DFT results

F-43m GaAs(110)/Fm-3m PbSe(100) heterointerface; r2SCAN+rVV10 with HSE06 band edges; valence band discontinuity ΔE_v (positive if higher in the film): -0.236 eV; conduction band discontinuity ΔE_c (positive if higher in the film): 0.759 eV
F-43m CdTe(111)B/Fm-3m Li2O(111) heterointerface; r2SCAN+rVV10 with HSE06 band edges; valence band discontinuity ΔE_v (positive if higher in the film): 0.644 eV; conduction band discontinuity ΔE_c (positive if higher in the film): -4.73 eV
P-3m1 ZrS2(0001)/I-42d AgAlS2(101) heterointerface, lattice match 2; r2SCAN+rVV10 with HSE06 band edges; valence band discontinuity ΔE_v (positive if higher in the film): -0.705 eV; conduction band discontinuity ΔE_c (positive if higher in the film): -2.23 eV
Pnma SrGd2O4(001)/Pca21 HfO2(110) heterointerface; r2SCAN+rVV10 with HSE06 band edges (remark: 4f levels left out); valence band discontinuity ΔE_v (positive if higher in the film): 0.636 eV; conduction band discontinuity ΔE_c (positive if higher in the film): -0.317 eV